DFT results

According to HSE06 (relaxed in HSE06), interstitial oxygen in low-density amorphous InGaZnO₄ (5.53 g/cm³) (at a site where it rests at charge 0 as a peroxide ion, with O bonded to Zn at 2.06 Å, Ga at 2.28 Å, In at 2.38 Å, and O bonded to Zn at 2.01 Å, In at 2.19 Å, Fermi level at the conduction band minimum, against ½O2) (remark: a learned potential made the glass; not checked against measurements, and a related check on crystals missed; one site in one model) has a formation energy (charge 0) of 0.79 eV, a formation energy (charge -1) of -0.06 eV and a formation energy (charge -2) of -1.03 eV.
At the rev-vdW-DF2 level, CH₃C(O)₂CHC(CH₃)O/Ir(100) (remark: this method missed its lab check) shows a formation energy (against CH4(g), H2O(g) and H2(g)) of 4.21 eV.
At the RPBE//rev-vdW-DF2 level, NH₂ adsorbate on Ru(101̄5) predosed with 1.2 dmpd per square nanometre (1.69 nm² cell, dmpd: 2,4-dimethylpentadienyl) (remark: the same calculation in rev-vdW-DF2 missed its lab check on clean surfaces) shows a formation energy (against NH3(g) and H2(g)) of -0.67 eV.
At the optB88-vdW//rev-vdW-DF2 level, NH₂NH on Rh(111) with 1.9 preadsorbed MeCp ligands per nm² (surface cell area 1.57 nm²) (remark: the same calculation in rev-vdW-DF2 missed its lab check on clean surfaces) shows a formation energy (against NH3(g) and H2(g)) of 0.82 eV.
At the r²SCAN level, extra O atom at an interstitial site near the amorphous ZrO₂/amorphous Al₂O₃ interface (2.6 Å from interface 2 on the a-Al₂O₃ side, q = +2: 2 Al + 1 O neighbours, q = -2: 3 Al neighbours, EF = E_VBM(a-ZrO₂), O₂ molecule as reference) (remark: one site in one model; the defect moves or rebonds away from this site; its depth differs with its charge; not checked against measurements) shows a formation energy (charge -1) of 2.23 eV.
According to rev-vdW-DF2, AlF₂* on Al/Ru-terminated RuAl(110) (remark: this method missed its lab check) has a formation energy (against Al(s), HF(g) and H2(g)) of -4.10 eV.
At the RPBE//rev-vdW-DF2 level, SiCl₂I* on Co/Si-terminated CoSi₂(110) (remark: the same calculation in rev-vdW-DF2 missed its lab check; some starts fell apart, so it may be short-lived) shows a formation energy (against HCl(g), SiH4(g), HI(g) and H2(g)) of -2.66 eV.
At the r²SCAN level, a gallium vacancy near the interface of SiO₂ with the (11̄00) surface of GaN (0.6 Å into the GaN from interface 2, at a site bonded to 3 N + 1 O, Fermi level at the VBM of GaN, against α-Ga) (remark: one site in one model; includes a wider rearrangement of the stack; the carrier is trapped on other atoms nearby; not converged with the cell's size; not checked against measurements) shows a formation energy (charge +2) of 3.69 eV and a formation energy (charge +1) of 3.77 eV.
At the HSE06 level, carbon substituted for silicon near the interface of SiO₂ with the (112̄0) face of 4H-SiC (2.1 Å into the amorphous SiO2 from interface 2, at a site bonded to 4 O, Fermi level at the VBM of 4H-SiC, against graphite and Si) (remark: one site in one model; includes a wider rearrangement of the stack; its rebonding leaves an atom further out short of a bond; involves a charge that breaks a bond of the interface's own; not converged with the cell's size; its depth differs with its charge; not checked against measurements) shows a formation energy (charge -2) of 11.19 eV.
According to r²SCAN+rVV10//rev-vdW-DF2, CH3N(CH2)CH3 adsorbed on Al/Cu-terminated η2-CuAl(001) (axes b < c < a) (remark: the same calculation in rev-vdW-DF2 missed its lab check) has a formation energy (against CH4(g), NH3(g) and H2(g)) of 1.82 eV.
At the HSE06 level, Si_Al point defect close to the interface of amorphous Al₂O₃ on amorphous InGa₃Zn₂O₈ (0.3 Å into the amorphous InGa3Zn2O8 from interface 1, at a site bonded to 5 O, Fermi level at the VBM of amorphous InGa3Zn2O8, against Si and fcc Al) (remark: one site in one model; a hybrid's energy for a metal is a doubtful reference; not checked against measurements) shows a formation energy (charge +1) of -2.49 eV.
At the rev-vdW-DF2 level, CHC* on CsCl-structured RuSi(110), Ru/Si-terminated, precovered with 14.4 Si nm⁻² (surface cell area 0.97 nm²) (remark: this method missed its lab check on clean surfaces; an adsorbed state may be short-lived) shows a formation energy (against CH4(g) and H2(g)) of 3.07 eV and a change in adsorption energy from the clean surface (positive if weaker) of -0.17 eV.
At the optB88-vdW//rev-vdW-DF2 level, SiH₂CH₃ on Si-terminated NbSi₂(101̄2) with a preadsorbed CH₃ density of 7.8 × 10¹⁴ cm⁻² (surface cell area 1.53 nm²) (remark: the same calculation in rev-vdW-DF2 missed its lab check on clean surfaces; the surface itself rearranges; the layer rearranges into a higher form than its reference, and a lower one may exist; an adsorbed state may be short-lived; may include a further rebuilding of the surface) shows a formation energy (against CH4(g), SiH4(g) and H2(g)) of 0.44 eV and a change in adsorption energy from the clean surface (positive if weaker) of 1.08 eV.
According to rev-vdW-DF2, Al(N(CH3)2)(EtCp) adsorbed on Al-terminated NiAl(100) (remark: this method missed its lab check; an adsorbate's ring lies on the surface, and has nearly left its metal) has a formation energy (against Al(s), CH4(g), NH3(g) and H2(g)) of 5.46 eV.
According to optB88-vdW//rev-vdW-DF2, additional H atom adsorbed on the Al-terminated (110) surface of Al₃Ti carrying 21.4 preadsorbed H per nm² (surface cell area 1.4 nm²) (remark: the same calculation in rev-vdW-DF2 missed its lab check on clean surfaces; the surface itself rearranges) has a formation energy (against H2(g)) of 0.06 eV and a change in adsorption energy from the clean surface (positive if weaker) of 0.20 eV.
According to HSE06, In_Hf point defect close to the interface of amorphous HfO₂ on amorphous In₃GaZn₂O₈ (5.7 Å into amorphous HfO₂ from interface 1, site bonded to 6 O, EF at the VBM of amorphous In₃GaZn₂O₈, vs tetragonal In and hcp Hf) (remark: one site in one model; a hybrid's energy for a metal is a doubtful reference; not checked against measurements) has a formation energy (charge 0) of 8.65 eV and a formation energy (charge -1) of 8.40 eV.
At the optB88-vdW//rev-vdW-DF2 level, CH₃CHC* on Si/Ti-terminated Ti₅Si₃(0001) (remark: the same calculation in rev-vdW-DF2 missed its lab check; the program warned about an electronic state) shows a formation energy (against CH4(g) and H2(g)) of 1.71 eV.
At the r²SCAN+rVV10//rev-vdW-DF2 level, Ta(CH3O)4(NH3) adsorbed on N-terminated ε-TaN(10-11) (remark: the same calculation in rev-vdW-DF2 missed its lab check) shows a formation energy (against Ta(s), CH4(g), H2O(g), NH3(g) and H2(g)) of -3.76 eV.
At the HISS level, interstitial oxygen near the interface between GeO₂ and Ge(001) (0.6 Å from interface 1 on the amorphous GeO₂ side, Fermi level at the Ge VBM, O₂ molecules as reference, 2 Ge neighbours (q = 0), 2 Ge neighbours (q = -2)) (remark: one site in one model; the defect moves or rebonds away from this site; not checked against measurements) shows a formation energy (charge 0) of -2.56 eV.
At the HISS level, a Ga vacancy near the interface of Si3N4 on the polar faces of Al0.25Ga0.75N (0.7 Å into the Al0.25Ga0.75N from interface 1, the metal face, (0001), of Al0.25Ga0.75N against Si3N4, at a site bonded to 4 N, Fermi level at the VBM of Al0.25Ga0.75N, against α-Ga) (remark: one site in one model; includes a wider rearrangement of the stack; a hybrid's energy for a metal is a doubtful reference; not checked against measurements) shows a formation energy (charge +2) of 3.91 eV and a formation energy (charge +1) of 5.14 eV.
At the r²SCAN+rVV10//rev-vdW-DF2 level, SiH₃SiH₂SiH₂ on the Ni/Si-terminated (111) surface of NiSi at an initial CO coverage of 8.6 nm⁻² (surface cell area 1.16 nm²) (remark: the same calculation in rev-vdW-DF2 missed its lab check on clean surfaces; the surface itself rearranges; the layer rearranges into a higher form than its reference, and a lower one may exist) shows a formation energy (against SiH4(g) and H2(g)) of -0.35 eV and a change in adsorption energy from the clean surface (positive if weaker) of 0.82 eV.
At the HSE06 level, oxygen vacancy near the Si₂N₂O/Si(001) interface (1.8 Å deep in amorphous Si₂N₂O measured from interface 2, site bonded to 2 Si atoms, Fermi level at the VBM of Si, O₂ molecules as reservoir) (remark: one site in one model; the defect moves or rebonds away from this site; not checked against measurements) shows a formation energy (charge 0) of 4.84 eV.
According to r²SCAN, interstitial H near the interface of SiO2 on relaxed Si0.25Ge0.75(001) (8.6 Å into the Si0.25Ge0.75 from interface 1, bonded to 1 Ge + 1 Si at charge +1, bonded to 1 Si at charge -1, Fermi level at the VBM of Si0.25Ge0.75, against H2 molecules) (remark: one site in one model; not checked against measurements) has a formation energy (charge +1) of 1.29 eV, a formation energy (charge 0) of 1.64 eV and a formation energy (charge -1) of 1.63 eV.
At the r²SCAN+rVV10//rev-vdW-DF2 level, atomic Ti adsorbed on Al-terminated γ-TiAl(110) precovered with 15.3 Al per nm² (surface cell area 1.37 nm²) (remark: the same calculation in rev-vdW-DF2 missed its lab check on clean surfaces; the energy of spin polarization is rev-vdW-DF2's; the slab's lower magnetic state isn't used) shows a formation energy (against Ti(s)) of 0.64 eV and a change in adsorption energy from the clean surface (positive if weaker) of 0.03 eV.
According to r²SCAN, interstitial H near the interfaces of HfO₂ on an interfacial SiO₂ layer on Si(110) (6.5 Å into the Si from interface 1, the upper (110) face of Si against SiO2, bonded to 2 Si at charge +1, bonded to 1 Si at charge -1, Fermi level at the VBM of Si, against H2 molecules) (remark: one site in one model; not checked against measurements) has a formation energy (charge +1) of 1.05 eV, a formation energy (charge 0) of 1.74 eV and a formation energy (charge -1) of 2.18 eV.
At the r²SCAN level, nitrogen on the oxygen site near the interface of SiO₂ on polar-face Al₀.₂₅Ga₀.₇₅N (2.2 Å into the amorphous SiO2 from interface 1, the metal face, (0001), of Al0.25Ga0.75N against SiO2, at a site bonded to 2 Si, Fermi level at the VBM of Al0.25Ga0.75N, against N2 molecules and O2 molecules) (remark: one site in one model; includes a wider rearrangement of the stack; not checked against measurements) shows a formation energy (charge +2) of 4.46 eV, a formation energy (charge -1) of 5.76 eV and a formation energy (charge -2) of 10.08 eV.
According to HISS, interstitial Si near the interface of SiO2 on Si(001) (model 3) (2.3 Å into the amorphous SiO2 from interface 1, bonded to 2 O + 2 Si at charge +2, bonded to 3 Si at charge -2, Fermi level at the VBM of Si, against Si) (remark: one site in one model; includes a wider rearrangement of the stack; the defect moves or rebonds away from this site; its depth differs with its charge; not checked against measurements) has a formation energy (charge +2) of 1.41 eV and a formation energy (charge +1) of 1.70 eV.
At the RPBE//rev-vdW-DF2 level, Al(CH₃)Cl adsorbed on Al-terminated Al₃Ta(110) precovered with 9.3 C per nm² (surface cell area 1.4 nm²) (remark: the same calculation in rev-vdW-DF2 missed its lab check on clean surfaces; the surface itself rearranges; the layer rearranges into a higher form than its reference, and a lower one may exist; an adsorbed state may be short-lived; the layer has a lower arrangement that the search missed; the search may have missed a lower arrangement of the layer; may include a further rebuilding of the surface) shows a formation energy (against Al(s), CH4(g), HCl(g) and H2(g)) of -1.76 eV.
At the RPBE//rev-vdW-DF2 level, Al-terminated D0₂₃-ZrAl₃(110) with adsorbed Al(N(CH₃)₂)(CH₃) (remark: the same calculation in rev-vdW-DF2 missed its lab check) shows a formation energy (against Al(s), CH4(g), NH3(g) and H2(g)) of 1.82 eV.
According to optB88-vdW//rev-vdW-DF2, CH₃CH(CH₃)NCHCHNC(CH₃)CH₃ on the Al-terminated (101̄1) surface of Ni₂Al₃ (remark: the same calculation in rev-vdW-DF2 missed its lab check) has a formation energy (against CH4(g), NH3(g) and H2(g)) of 4.51 eV.
According to r²SCAN+rVV10//rev-vdW-DF2, SiH2CH3 adsorbed on Co/Si-terminated CoSi(100) precovered with 1.3 iPr-amd per nm² (1.56 nm² cell, iPr-amd: N,N'-diisopropylacetamidinate) (remark: the same calculation in rev-vdW-DF2 missed its lab check on clean surfaces; the slab's lower magnetic state isn't used) has a formation energy (against CH4(g), SiH4(g) and H2(g)) of -1.30 eV.
According to rev-vdW-DF2, CF₃CCHC(CF₂)O adsorbed on θ-CuAl₂(101) (Al/Cu-terminated) (remark: this method missed its lab check) has a formation energy (against H2O(g), CH4(g), HF(g) and H2(g)) of 8.05 eV.